First-principles data

Within ωB97M-V//PBE0-D3(BJ), the gas-phase reaction CF2CCHC(CF2)OH → CF2CCCCF2 + H2O (remark: not checked against measurements) is found to have a ΔH_rxn at 298 K of 135.1 kJ mol⁻¹.
the CH3C(CH3)C(CH3)CH3/Ru(0001) adsorption system was studied in rev-vdW-DF2 (remark: this method missed its lab check on binding energies), where its harmonic-oscillator adsorption free energy at 10 Pa, 200 °C equals 0.17 eV, its harmonic-oscillator adsorption free energy at 10 Pa, 300 °C equals 0.46 eV and its harmonic-oscillator adsorption free energy at 10 Pa, 400 °C equals 0.75 eV.
Within r2SCAN, wurtzite GaN with Yb on 8.33% of the cation sites (stress-free, one quasi-random Ga44Yb4N48 cell) (remark: not checked against measurements) is found to have a lattice constant a of 3.231 Å and a unit-cell edge c of 5.217 Å.
Within rev-vdW-DF2, the (100) surface of Mo3Si [Pm-3n] (outer planes as cut: Mo/Mo2Si/Mo/Mo2Si at depths of 0.0/1.2/2.4/3.7 Å) (remark: not checked against measurements) is found to have a WF of 4.24 eV.
An In atom (bonded to 5 O; 3.60 Å from the defect) at an O vacancy (charge 0; the missing O was bonded to 3 In; nearest metals In at 1.4 Å, In at 2.1 Å, In at 2.2 Å, In at 3.2 Å and In at 3.6 Å) in amorphous phase of In-Ga-Zn-O with 10:1:1 cation stoichiometry was studied in r2SCAN (remark: not checked against measurements; a learned potential made the glass; with the core hole its sign may differ), where its initial-state In 1s binding energy relative to the average for indium in the defect-free film equals 0.17 eV and its ΔEB(In 1s, initial state) with respect to the same site in the defect-free cell equals 0.09 eV.
the reaction IrCl(CO)3* + Si* → Ir(CO)3* + SiCl* on Si-terminated IrSi(011) (axes b < a < c) was studied in rev-vdW-DF2 (remark: this method puts whole depositions too far uphill), where its reaction energy relative to isolated adsorbed species, without coadsorbate interactions equals -0.69 eV.
A surface O atom (bonded to Si, and to Si of the adsorbate; 0.9 Å below the adsorbate-free surface's top heavy atom) beside reacted SiH3(NiPr2) (split into C6H16NSi (on O) and H (on Si)) on dehydrated amorphous SiO2 with strained, exposed Si sites and 1.4 free OH/nm² (at a coverage of 0.69/nm²) was studied in r2SCAN ΔSCF on r2SCAN+rVV10 geometries (remark: its lab check passed, but had no case like this; one small patch, and a learned potential made the glass; the surface is metastable, as it has a lower form; other products may be lower), where its O 1s binding energy (referenced to the vacuum level of the adsorbate-free surface, calibrated to one measured line) equals 537.51 eV, its ΔBE(O 1s) vs. the substrate peak equals -0.66 eV, its initial-state O 1s chemical shift referenced to the substrate signal equals -0.41 eV and its final-state (screening) contribution to the O 1s binding energy shift from the substrate line equals -0.25 eV.
Al(CH3)Cl(ads) on NiAl(110) with Al/Ni termination was studied in optB88-vdW//rev-vdW-DF2 (remark: the same calculation in rev-vdW-DF2 missed its lab check), where its formation energy w.r.t. Al(s) + CH4(g) + HCl(g) + H2(g) equals -1.92 eV.
Within PBE0-D3(BJ)/SMD//B3LYP-D4, the transformation of HCl plus Si(OH)(OSiH3)3 into H2O plus SiCl(OSiH3)3 under aqueous conditions (solutes in molecular (undissociated) form, 1 M in pure water, implicit solvation only) (remark: checked against only a few measurements) is found to have a reaction free energy at 25 °C of 4.8 kJ mol⁻¹.
hexagonal SnIrZr [P-62m] (r2SCAN-optimized geometry) was studied in r2SCAN, where its specific Sharvin conductance, (0001) plane equals 0.358 ×10¹⁵ S/m², its specific Sharvin conductance, (10-10) plane equals 0.0413 ×10¹⁵ S/m², its specific Sharvin conductance, (11-20) plane equals 0.0418 ×10¹⁵ S/m² and its specific Sharvin conductance, (10-11) plane equals 0.310 ×10¹⁵ S/m².
Within RPBE//rev-vdW-DF2, TaF5 on N-terminated ε-TaN(10-11) (remark: the same calculation in rev-vdW-DF2 missed its lab check; some starts fell apart, so it may be short-lived) is found to have an adsorption energy E_ads (negative = bound) of -2.04 eV and a formation energy relative to Ta(s), HF(g) and H2(g) of -7.30 eV.
[As(HPO4)(OH)2]⁻ in aqueous solution (trigonal pyramidal, singlet, ligand bound by 1 phosphoryl O, protonated at phosphoryl O; ligand, in any protonation state: phosphate) was studied in ωB97M-V/SMD//B3LYP-D4 with 12 explicit outer waters, where its total intrinsic atomic orbital (IAO) charge on the outer waters equals -0.21 e.
Within DD-RSH-CAM, a fluorine atom occupying a carbon lattice site in 4H-SiC (Wyckoff 2b site, 4-fold coordinated by Si, mean neighbour distance 1.88 Å) is found to have a shortest F–Si separation, defect charge +2 of 1.80 Å, a F displacement from the ideal lattice site, charge state +2 of 0.49 Å, a shortest F–Si separation, defect charge +1 of 1.74 Å, a F displacement from the ideal lattice site, charge state +1 of 0.79 Å, a shortest F–Si separation, defect charge 0 of 1.64 Å and a F displacement from the ideal lattice site, charge state 0 of 0.78 Å.
the first saddle point along the Ge–O bond-breaking path for Ge(OH)3-OGeH3 (GeO2 cluster model) + H2O in the aqueous phase (3 further explicit waters, in pure water, associative path; at this point: Ge-O forms) was studied in ωB97M-V/SMD//B3LYP-D4, where its Ge(central)–O(leaving) Wiberg index equals 0.75, its partial charge on the central Ge from IAO population analysis equals 1.74 e, its IAO-derived partial atomic charge on the O being displaced equals -0.92 e and its bond order (Wiberg) of the nascent Ge–O bond equals 0.18.
Within r2SCAN with a full core hole, an O atom (neighbours In at 2.06 Å (which has 5 O), In at 2.12 Å (5 O), In at 2.14 Å (5 O); 2.24 Å from the defect) at an O vacancy (charge +2; the missing O was bonded to 4 In; nearest metals In at 2.3 Å, In at 2.3 Å, In at 2.5 Å, In at 2.6 Å and Ga at 3.7 Å) in amorphous phase of In-Ga-Zn-O with 4:1:1 cation stoichiometry (broadened by 1 eV, energy scale aligned to the experimental peak of ZnO) (remark: such values missed their lab check; a learned potential made the glass) is found to have an oxygen K-edge photoabsorption onset (defined by σ reaching 0.25 Mb) of 531.10 eV, a spectral centroid Ec of the oxygen K-edge absorption in the range 528 to 548 eV of 538.39 eV, a position of the 1st of 3 absorption peaks at the O K edge of 532.5 eV, an energy position of oxygen K-edge XANES peak 2 of 3 of 536.4 eV and a position of the 3rd of 3 oxygen K-edge X-ray absorption peaks of 541.4 eV.
Within r2SCAN, C on O's site next to C on O's site in α-Al2O3 [R-3c] (charge -1, C1 symmetry) is found to have a C–C bond length at the defect of 1.617 Å and a total spin magnetic moment of 1 μ_B.